Q: What does r²SCAN give for Te at an interstitial site (Te(i)) in monoclinic dysprosium oxide (remark: with the framework broken)?
A: The Eb of one added Te atom is -4.58 eV.